Computed values

Ta$_{2}$NbMoCo$_{8}$ (P3m1) | PET-OMat-S (machine-learned potential) (remark: without LO-TO splitting) | highest optical phonon frequency at Γ 364 cm^-1
Sn3GeSi2N8 (Pm), +1.6% biaxial strain in the (010) plane | DFT (PBE) | unit-cell parameter a 8.499 Å | lattice constant b 3.182 Å | lattice constant c 8.566 Å | mass density 4.918 g/cc | ⟨d$_{NN}$⟩ 1.858 Å | smallest first-neighbour distance of silicon 1.742 Å
PtS (P42/mmc), +1.8% shear strain between [110] and [001] | DFT (PBEsol) | calculated band-gap energy 0.5 eV [measured: unstrained PtS (tetragonal, B17, P42/mmc): optical gap = 0.8 eV (polycrystal)]
PtCu (P4/mmm) | DFT-LDA | ⟨v$_{F}$⟩ 4.248 10⁵ m/s | structural energy difference relative to the Amm2 form -238.8 meV/atom
GeSi3 (P3m1), +1.6% uniaxial strain along [0001], other dimensions held | DFT (PBE) | lowest Γ-point phonon frequency excluding acoustic modes (imaginary reported as negative) 91.69 cm^-1
HfNbSiGe (Pmmm) | DFT (PBE) | formation energy -0.3 eV atom⁻¹
WMoRu6 (P-6m2), +2% biaxial strain in the (0001) plane | DFT-LDA | density of states within about 0.2 eV of the Fermi energy 1.016 states/eV per atom
GaAlSe3 (C2/m) | DFT (PBE) | V/N 23 Å³ per atom
SnSi$_{3}$O$_{8}$ (C2/m) | PBE0 | calculated minimum direct band gap 6.243 eV
Ru, at 8 gigapascals | PBEsol+SOC | density of states within about 0.2 eV of the Fermi energy 0.745 states/eV per atom | ⟨v$_{F}$⟩ 7.187 10⁵ m/s
Zn$_{3}$Hg$_{3}$Se$_{2}$Te$_{4}$ (P3m1) | DFT (PBEsol) | formation energy -0.3 eV atom⁻¹
NiFe (Pm-3m) | DFT (PBE) | density of states within about 0.2 eV of the Fermi energy 1.577 states/eV per atom | ⟨v$_{F}$⟩ 2.450 10⁵ m/s | spin polarisation near the Fermi level -81.57 % | maximum local spin moment 2.791 μB [measured: Fe0.5Ni0.5 (alloy, Fm-3m): ordered moment = 2.6 μB (for Fe, neutron diffraction and magnetometry)]